Simulation summary

compound	symmetry	system	theory	remark	result
reduction half-reaction of [Cu(C9H6NO)(H2O)3]⁺ in aqueous solution, [Cu(C9H6NO)(H2O)3]⁺ + e⁻ → [Cu(C9H6NO)(H2O)] + 2 H2O	-	ligand, in any protonation state: 8-hydroxyquinolinate	PBE0-D3(BJ)/SMD//B3LYP-D4 with 12 explicit outer waters	the method's mean absolute error on like measurements is 0.19 V	standard electrode potential vs SHE -0.01 V
amorphous indium zinc oxide with an atomic In:Zn ratio of 2:1	-	Zn atom (bonded to 4 O; 3.76 Å from the defect) at interstitial H (charge -1; as H on metal; nearest metals Zn at 1.9 Å, In at 2.0 Å, Zn at 2.1 Å, Zn at 2.8 Å and In at 3.3 Å)	HSE06 on r²SCAN geometries	such values missed their lab check; a learned potential made the glass; usually not the lowest form at this charge	C_Q (e²qQ/h) of ⁶⁷Zn 12.8 MHz
atomic H adsorbed on Ni-terminated δ-Ni2Si(100) (axes b < a < c) precovered with 5.7 I per nm²	-	1.05 nm² cell	optB88-vdW//rev-vdW-DF2	the same calculation in rev-vdW-DF2 missed its lab check on clean surfaces	formation energy E_f with respect to gaseous H2 -0.12 eV; adsorption energy penalty vs. the clean surface (positive = weaker binding) 0.10 eV
2H-molybdenum(IV) sulfide	P63/mmc	(C(S) + W(Mo)) complex, 2H polytype, at the measured lattice, charge -1, Cs symmetry, local vibrational mode: the 2nd highest of 3	DFT-r2SCAN	-	harmonic vibrational frequency 589 cm⁻¹; harmonic LVM frequency (defect carbon as ¹³C instead of ¹²C) 569 cm⁻¹
reaction Ni(iPr-amd)2* → Ni(iPr-amd)* + iPr-amd* on Al/Ni-terminated NiAl(110) precovered with 0.6 iPr-amd per nm²	-	1.64 nm² cell, iPr-amd: N,N'-diisopropylacetamidinate	r²SCAN+rVV10//rev-vdW-DF2	the same calculation in rev-vdW-DF2 missed its lab check on clean surfaces' barriers; the layer rearranges into a higher form than its reference, and a lower one may exist; the barrier may be far too high, as the path may not begin at the reactant's lowest pose; the barrier may be far too high, as the top wasn't joined to the reactant; no saddle, as the path falls straight to the products	energy barrier of the proposed pathway from the adsorbed reactant 0.79 eV
amorphous Ga2O3	-	O atom (bonded to 3 Ga; 3.43 Å from the defect) at an O vacancy holding two H (charge +2; as one H on metal and a hydroxyl; the missing O was bonded to 3 Ga; nearest metals Ga at 1.7 Å, Ga at 2.1 Å, Ga at 2.9 Å, Ga at 3.3 Å and Ga at 3.4 Å)	HSE06 on r²SCAN geometries	such values missed their lab check; a learned potential made the glass	¹⁷O quadrupolar coupling constant C_Q 6.13 MHz
bare wurtzite ZnO(10-10)	-	reaction InMe2* → InMe* + Me* (further dissociation; following InMe3 → InMe2* + Me*; the grafted In is bonded to two O of the surface), 1.34 nm² cell	transition-state theory on rev-vdW-DF2//r²SCAN+rVV10	not checked against measurements	log₁₀ of the first-order rate constant for barrier crossing at 100 °C, in s⁻¹ 5.7; log₁₀ of the first-order rate constant for barrier crossing at 200 °C, in s⁻¹ 7.4; log₁₀ of the first-order rate constant for barrier crossing at 300 °C, in s⁻¹ 8.5; log₁₀ of the first-order rate constant for barrier crossing at 400 °C, in s⁻¹ 9.3
monoclinic HfO2	P21/c	Mg on Hf's site next to Si on Hf's site, charge -1, spin 1/2, about C1 symmetry, nucleus: Si with 5 O at 1.67 to 1.84 Å, part of the defect, 1.72 Å from the atom with the most spin	DFT-HSE06	this charge is never the stable one; the isotropic part lacks core polarization	²⁹Si isotropic hf coupling (A_xx + A_yy + A_zz)/3 22.0 MHz; axial spin-dipolar term b of the ²⁹Si A-tensor (A∥ = a_iso + 2b) -0.54 MHz
gaseous GeHCl	-	name: chlorogermylene	binary-encounter-Bethe (BEB) theory on G0W0 levels//ωB97X-D3(BJ)	not checked against measurements	electron energy at the peak of the ionisation cross section 59 eV
Rh/1T-SnS2 monolayer (single adatom)	-	-	r²SCAN+rVV10	-	d_min(adatom–S) at the lowest-energy adsorption site 2.28 Å; vertical adatom height in the most favourable adsorption site, referenced to the clean surface's outermost atom 0.16 Å; Bader charge at the lowest-energy site 0.16 e; Hirshfeld spin moment (absolute value) of the adsorbed atom at its global-minimum adsorption site 0.56 Bohr magnetons
gas-phase dissociative electron attachment e⁻ + HfH(NMe2)2 → Hf(NMe2)2⁻ + H	-	-	CCSD(T)//ωB97X-D3(BJ)	not checked against measurements	thermochemical threshold at 0 K 2.88 eV
hafnium zirconate (HfZrO4)	Pc	(Ga(Hf) + Ta(Hf)) complex, polar orthorhombic phase, Hf and Zr in alternate (001) planes, charge -1, spin 1/2, about C1 symmetry, nucleus: Zr with 7 O at 2.08 to 2.29 Å, 3.39 Å from the atom with the most spin	PBEsol on HSE06 geometries	not checked against measurements	C_Q(⁹¹Zr) 27.7 MHz
paratellurite (tellurium(IV) oxide)	-	Sr(Te) center	r²SCAN with HSE06 band edges	a charge may not be stable; the host's gap may be too narrow; the carriers probably lie mostly on the host's atoms	transition level ε(2-/0) measured from the VBM 1.30 eV; transition level ε(2-/0) measured down from the CBM 2.86 eV
amorphous In-Ga-Zn oxide (In:Ga:Zn = 2:3:1)	-	O vacancy with one H 2.3 Å away (charge 0; as H on metal; the missing O was bonded to 2 Ga and 1 Zn; the metals nearest to the vacant site are Ga at 1.6 Å, Zn at 2.6 Å, Ga at 2.9 Å, Zn at 3.4 Å and Ga at 3.4 Å)	HSE06 on r²SCAN geometries	not checked against measurements; a learned potential made the glass; this form is never the stable one in HSE06	root-mean-square width of the entire electron spin resonance spectrum arising from indium, gallium and hydrogen hyperfine interactions 141.5 mT; rms EPR linewidth ΔB_rms (whole pattern, In, Ga and H hyperfine structure, top-contributing nucleus left out) 26.5 mT; PR_spin (fraction of cell, ≈170 atoms) 0.018
amorphous indium zinc oxide with an atomic In:Zn ratio of 1:3	-	O atom (bonded to 2 In and 2 Zn; 2.52 Å from the defect) at an O vacancy (charge +2; the missing O was bonded to 1 In and 4 Zn; nearest metals Zn at 2.0 Å, Zn at 2.1 Å, Zn at 2.3 Å, In at 2.4 Å and Zn at 3.0 Å)	LAK on r²SCAN geometries	such values missed their lab check; a learned potential made the glass; includes a lasting rearrangement of the glass	¹⁷O quadrupolar coupling constant C_Q 2.66 MHz
Ag at an Ru site in a-Ru50Ti50	-	averaged over sites	PBEsol on r²SCAN geometries	the same calculation in r2SCAN missed its lab check; a learned potential made the glass; only 2 sites gave a value; sites were chosen for an easy hop of the host's atom	excess activation energy of vacancy-mediated hopping over Ru's own (hop barrier difference less vacancy binding) -0.45 eV